- trigonal HfV3Si2C6 (P3m1): PBEsol DOS within ~0.4 eV of E_F 0.516 states/eV per atom, polycrystalline shear modulus in the Voigt-Reuss-Hill approximation 55.95 GPa, VRH-averaged elastic modulus E 153.5 GPa, C11 332.6 GPa, C12 131.9 GPa, C13 134.4 GPa
- monoclinic ScHfAg (P21/m): MS-PBEl DOS within ~0.4 eV of E_F 0.832 states/eV per atom